Simulation summary

hybrid DFT (HSE06) run on MgZnSe2 (P-4m2), In replacing Zn, ordered phase of the alloy finished: shortest In–Se bond length, q = +1 = 2.59 Å, indium displacement from the lattice site in the +1 charge state = 0.01 Å